First-principles data

At the r²SCAN+rVV10 with HSE06 band edges level, C on the N site in hexagonal boron nitride (remark: further charges may be stable) shows a ZPL position for electron capture by a center of charge 0 of 2.98 eV, a structural relaxation energy after a defect of charge 0 captures an electron of 0.35 eV, an average phonon energy for electron capture in charge state 0 of 163 meV, a lower bound on the electron–phonon coupling strength (Huang–Rhys S) for electron capture at defect charge 0 of 2.1, a classical electron capture barrier ΔEb (initial charge 0) of 4.94 eV and a luminescence peak if a centre of charge 0 captures an electron radiatively of 2.63 eV.
According to r2SCAN, ruthenium arsenide (101) in Pnma (top layer As, then As and 2 Ru) has an outward displacement of the outermost As atoms relative to the slab centre of -0.09 Å.
According to HSE06, Sn on Ga's site next to Sn on Ga's site in beta-Ga2O3 in C2/m has a pair binding energy for Sn_Ga⁺¹ + Sn_Ga⁺¹ → (Sn_Ga-Sn_Ga)⁺² (positive = bound) of -0.49 eV.
According to HSE06, N on the Se site in Au1 Ba1 La1 Se2 Te1 in Cmcm (remark: further charges may be stable) has a (-1/+1) CTL above the VBM of 0.20 eV and a (-1/+1) CTL below the CBM of 1.56 eV.
At the r2SCAN level, wurtzite aluminum nitride shows a NN Al–N separation of 1.89 Å.
At the r²SCAN with HSE06 band edges level, Cr on the Sn site in ilmenite-type calcium tin oxide shows a (+1/+2) CTL above the VBM of 1.19 eV, a (+1/+2) CTL below the CBM of 3.60 eV, a (0/+1) CTL above the VBM of 1.91 eV, a (0/+1) CTL below the CBM of 2.89 eV, a (-1/0) CTL above the VBM of 2.93 eV and a (-1/0) CTL below the CBM of 1.87 eV.
According to r²SCAN with HSE06 band edges, Zn on the Mg site in magnesium selenate in Cmcm (host decomposition products as atomic reservoirs) has a formation energy E_f of the defect with charge 0 for a Fermi level at the top of the valence band of 0.29 eV.
At the r²SCAN with HSE06 band edges level, a vacancy on the Zr sublattice in zircon-type ZrSiO₄ shows a (-4/-3) CTL above the VBM of 2.40 eV and a (-4/-3) CTL below the CBM of 4.05 eV.
According to r²SCAN+rVV10 with HSE06 band edges, Ga on the Ge site in Br7 Cs2 Ge2 Rb1 in C2/m (host decomposition products as atomic reservoirs) has a defect formation enthalpy with the Fermi energy at midgap of 0.80 eV.
At the r2SCAN level, Ni2 Tb2 Zn1 (011) in Immm (top layer Tb, then Ni) shows a surface energy per unit area of 1.29 J/m^2.
At the CCSD(T) embedded in RPA+ level, interstitial Al (Alᵢ) diffusion in monoclinic hafnium dioxide (3+ charge state) (remark: this method missed its lab check) shows an activation energy for migration in the (1 0 0) plane of 2.61 eV.
At the HSE06 level, Al on the Zn site complexed with a vacancy on the Te sublattice in cubic zinc telluride (remark: the host may rearrange around Al_Zn–v_Te(-1); Al_Zn–v_Te can rearrange into a lower defect; v_Te can rearrange into a lower defect) shows a pair binding energy for Al_Zn⁺¹ + V_Te⁰ + 2 e⁻ → (Al_Zn-V_Te)⁻¹ (positive = bound) of 1.86 eV.